Simulation summary

compound  case  theory  remark  result
P in place of Si at the interface of NiSi2(001) on Si(001)  0.84×10¹⁴ per cm²  DFT (r2SCAN)  an idealized interface; this method failed its lab check  energy of segregation from the silicon interior to the interface -0.33 eV; E_seg (relative to bulk NiSi2) -0.66 eV
NiSi0.5Ge0.5(010)//Si0.5Ge0.5(001) interface, Se on Ge/Si site  1.62×10¹⁴ per cm²  DFT (r2SCAN)  a nearly equal site gives another shift; an idealized interface; this method failed its lab check  E_seg (relative to bulk Si0.5Ge0.5) -1.23 eV; E_seg (relative to bulk NiSi0.5Ge0.5) -0.59 eV; partition energy E_part (in NiSi0.5Ge0.5 − in Si0.5Ge0.5) -0.64 eV; electron barrier change due to interface doping, ΦBn(doped) − ΦBn(clean) -0.02 eV
O as an interstitial at the interface of NiSi0.5Ge0.5(10-1) on Si0.5Ge0.5(111)  1.88×10¹⁴ per cm²  hybrid DFT (HSE06)  another sort of site lies lower; an idealized interface; the same calculation in r2SCAN failed its lab check  E_seg (relative to bulk Si0.5Ge0.5) -0.55 eV; E_seg (relative to bulk NiSi0.5Ge0.5) -3.52 eV; partition energy E_part (in NiSi0.5Ge0.5 − in Si0.5Ge0.5) 2.97 eV; electron barrier change due to interface doping, ΦBn(doped) − ΦBn(clean) -0.01 eV
H as an interstitial at the interface of NiGe(212) on Ge(001)  0.78×10¹⁴ per cm²  DFT (r2SCAN)  the contact is strongly strained; an idealized interface; this method failed its lab check  energy of segregation from the germanium interior to the interface -1.42 eV; E_seg (relative to bulk NiGe) -0.56 eV
C54-TiSi2(111)/Si(001) interface with Te substituted for Si  0.56×10¹⁴ per cm²  DFT (r2SCAN)  an idealized interface; this method failed its lab check  energy of segregation from the silicon interior to the interface -2.05 eV; energy change on moving the dopant from bulk C54-phase TiSi2 to the interface -1.25 eV; electron barrier change due to interface doping, ΦBn(doped) − ΦBn(clean) -0.04 eV
Si substituting for Ga at the As-terminated ErAs(001)/GaAs(001) interface  1.56×10¹⁴ per cm²  DFT (r2SCAN)  a nearly equal site gives another shift; the reference site may not be converged; a lone dopant may differ; an idealized interface; this method failed its lab check on Si and Ge  E_seg (relative to bulk GaAs) -1.03 eV
Ge- or Si-site P at the SiO2-on-Si0.5Ge0.5(001) interface  0.81×10¹⁴ per cm²  DFT (r2SCAN)  an idealized interface; this method failed its lab check  E_seg (relative to bulk Si0.5Ge0.5) -0.28 eV
chlorine in an interstitial site at the interface of a NiSi2(111) film on Si(111) with type-B orientation  0.49×10¹⁴ per cm²  DFT (r2SCAN)  another sort of site lies lower; an idealized interface; this method failed its lab check  energy of segregation from the silicon interior to the interface -0.89 eV; E_seg (relative to bulk NiSi2) -3.79 eV; electron barrier change due to interface doping, ΦBn(doped) − ΦBn(clean) -0.15 eV